{"compound": "ordered Hf0.5Zr0.5O2", "space_group": "Pc, no. 7", "system": "S substitutional on O (SO), 2Hf+1Zr-coordinated O site (mean 2.11 Å), net spin polarization 0 μB in the +4 charge state and 1 μB in the +3 charge state, +4 state taken in its metastable configuration", "method": "DFT-r2SCAN", "remark": "it has rearranged away from the named sites; one charge is never the lowest (negative U); this method missed its lab check", "transition level (4+/3+) above E_v [eV]": 0.97, "transition level (4+/3+) below E_c [eV]": 3.50}
{"compound": "cubic ordered Mg0.75Cd0.25Te", "space_group": "P-43m, no. 215", "system": "Pt substitutional on Mg (PtMg), ordered alloy", "method": "r2SCAN+rVV10 with HSE06 band edges", "remark": "spin-orbit coupling matters here, and is left out; less sure for a partly filled d or f shell; the host's gap may be too narrow", "donor level (1+/0) above E_v [eV]": 0.68, "donor ionization energy (1+/0) [eV]": 2.08, "acceptor ionization energy (0/1-) [eV]": 1.67, "acceptor level (0/1-) below E_c [eV]": 1.09}